Hf (space group P63/mmc), I1 stacking fault on (0001), under 3% compressive strain along the plane's normal, counting the work against that constant stress | LDA on r2SCAN geometries (remark: not checked against measurements) | fault energy 224 mJ/m²
reaction Ru(Cp)* → Ru(cyclo[CCHCHCHCH])* + H* on Ru(0001) precovered with 3.9 CN per nm², supercell area of 1.02 nm² | RPBE//rev-vdW-DF2 | activation barrier from the adsorbed reactant 1.47 eV | reverse activation barrier from the separately adsorbed products 0.83 eV
wurtzite GaN, Mg_Ga–B_Ga pair, charge -1, C1 symmetry, local vibrational mode: the 5th highest of 8, in a phonon gap | DFT (r2SCAN) (remark: its lab check passed, but had no case like this) | harmonic wavenumber 503 cm-1 | harmonic wavenumber (¹⁰B in place of ¹¹B at the defect's B) 510 cm-1
single gas-phase pair of neutral V and Cr atoms, head-on approach along the lowest potential curve found, at the stated c.m. energy | scalar-relativistic LDA (remark: not checked against measurements) | distance of closest approach (at 1 eV) 1.305 Å | distance of closest approach (at 3 eV) 1.268 Å | distance of closest approach (at 10 eV) 1.185 Å | distance of closest approach (at 30 eV) 1.056 Å | distance of closest approach (at 100 eV) 0.864 Å | distance of closest approach (at 300 eV) 0.685 Å
zircon-type HfSiO4, In_Si, dopant-favourable growth limit, (Δμ_In, Δμ_Si) = (-2.98, -7.1) eV with respect to the elements | r2SCAN with HSE06 band edges + a polaron self-interaction correction (remark: not converged with the cell's size; not checked against measurements) | formation energy with Fermi level at valence band top (charge 0) 4.63 eV
amorphous 1:2:1 indium-gallium-zinc oxide, O atom (bonded to 2 Ga and 1 Zn; 2.57 Å from the defect) at interstitial H (charge +1; as a hydroxyl; nearest metals Zn at 2.4 Å, In at 2.6 Å, In at 2.6 Å, Ga at 2.9 Å and Ga at 3.0 Å) | DFT (r2SCAN) (remark: not checked against measurements; a learned potential made the glass; without the cell's charged background, about 0.2 eV higher per unit of positive charge; with the core hole its sign may differ) | initial-state O 1s binding-energy shift (relative to its element's mean in the defect-free film) 0.07 eV | initial-state O 1s binding-energy shift (relative to the same atom without the defect) -0.01 eV
AlCl3 adsorbed on Al/Ir-terminated IrAl(110) | optB88-vdW//rev-vdW-DF2 (remark: the same calculation in rev-vdW-DF2 missed its lab check on binding energies) | harmonic free energy of adsorption at 10 Pa (200 °C) -0.81 eV | harmonic free energy of adsorption at 10 Pa (300 °C) -0.55 eV | harmonic free energy of adsorption at 10 Pa (400 °C) -0.31 eV
p(2×2) asymmetric-dimer reconstruction of clean Si(100), C atom (in CH3; bonded to 3 H, and to Si of the surface) of reacted AlMe2(OiPr) (split into C4H10AlO (on Si) and CH3 (on Si)), coverage 0.85 × 10¹⁴ cm⁻² | HSE06 ΔSCF on r2SCAN+rVV10 geometries (remark: not checked against measurements; other products may be lower) | core-level C 1s binding-energy shift (relative to C bonded to 3 H and Al in gaseous AlMe2(OiPr)) -0.63 eV
amorphous In-Ga-Zn oxide (In:Ga:Zn = 2:1:1), O atom (bonded to 4 In; 2.56 Å from the defect) at interstitial H (charge -1; as H on metal; nearest metals Ga at 1.9 Å, In at 2.0 Å, Zn at 2.5 Å, In at 3.0 Å and In at 3.1 Å) | DFT (r2SCAN) (remark: not checked against measurements; a learned potential made the glass; usually not the lowest form at this charge; without the cell's charged background, about 0.2 eV higher per unit of positive charge; with the core hole its sign may differ) | initial-state O 1s binding-energy shift (relative to its element's mean in the defect-free film) -0.50 eV | initial-state O 1s binding-energy shift (relative to the same atom without the defect) -0.32 eV
reaction RhCp(CO)2* → Rh(cyclo[CCHCHCHCH])(CO)2* + H* on Rh(111) precovered with 5.1 O per nm², supercell area of 1.57 nm² | rev-vdW-DF2 (remark: this method missed its lab check on clean surfaces' barriers) | activation barrier from the adsorbed reactant 1.19 eV | energy of the transition state relative to the gas-phase reactant -1.54 eV | energy of the transition state less that on the clean surface, both relative to the gas 1.10 eV
a-SiO2 slab with 4.1 surface OH per nm², reaction O-H* + Mo(cht)(CO)3 → O-Mo(CO)3(cht·H)* (Mo(cht)(CO)3 = tricarbonyl(cycloheptatriene)molybdenum) at a full inhibitor layer of bis(dimethylamino)dimethylsilane (bound by SiMe2(NMe2)2 + H* → SiC4H12N* + C2H7N; 2.1 per nm²), less one molecule per cell,, 1.45 nm² supercell, gas pressure 10 Pa | transition-state theory on r2SCAN+rVV10 (remark: not checked against measurements; a lower path may exist; one patch of a glass that a learned potential made; the product can fall back, so it assumes a further step that takes 1 s; the reference layer relaxed to a lower form; the slab has a lower form; with estimated vibrations) | log10 of the net rate per site in s⁻¹, ignoring competing reactions (150 °C) -13.1 | log10 of the net rate per site in s⁻¹, ignoring competing reactions (250 °C) -13.3 | log10 of the net rate per site in s⁻¹, ignoring competing reactions (350 °C) -13.5
gas-phase dissociative ionization e⁻ + Ir(chd) → Ir⁺ + chd + 2 e⁻, chd: 1,3-cyclohexadiene | B2GP-PLYP-D3(BJ)//ωB97X-D3(BJ) (remark: not checked against measurements; includes a large, rough spin-orbit shift; a ground state's spin is unsure) | thermochemical threshold energy at 0 K 11.39 eV
the gas-phase dissociation PdCl2(PMe3) → PdCl(PMe3) + Cl | B2GP-PLYP-D3(BJ)//ωB97X-D3(BJ) (remark: not checked against measurements) | bond dissociation energy at 0 K 3.41 eV
the aqueous reaction H2O + SiH2(OH)(PH2) → SiH2(OH)2 + PH3, undissociated molecules at 1 mol/L in pure water, no explicit solvent | LC-ωPBE-D3(BJ)/SMD//B3LYP-D4 (remark: checked against only a few measurements) | Gibbs energy of reaction at 25 °C -79.0 kJ/mol
clean (001) surface of C54-type TiSi2, inhibitor layer of bis(dimethylamino)dimethylsilane (bound by SiMe2(NMe2)2 → SiC4H12N* + C2H6N*), surface cell area 1.57 nm² | RPBE//r2SCAN+rVV10 (remark: r2SCAN+rVV10 missed its lab check on layers' densities and losses; the slab has a lower form) | reaction energy per added molecule (from 0 to 0.6 per nm²) -0.32 eV | reaction energy per added molecule (from 0.6 to 1.3 per nm²) 0.12 eV | reaction energy per added molecule (from 1.3 to 1.9 per nm²) 4.36 eV
monoclinic ZrO2 (space group P21/c), Sb on Zr's site, charge 0, spin 1/2, about C1 symmetry, nucleus: O with 3 Zr at 2.11 to 2.22 Å, 2.55 Å from the atom with the most spin | hybrid DFT (HSE06) (remark: this charge is never the stable one) | principal ¹⁷O hyperfine value (smallest in size) -12.5 MHz | principal ¹⁷O hyperfine value (middle in size) -12.7 MHz | principal ¹⁷O hyperfine value (largest in size) -31.6 MHz | core-polarization part of the isotropic ¹⁷O hyperfine coupling 4.85 MHz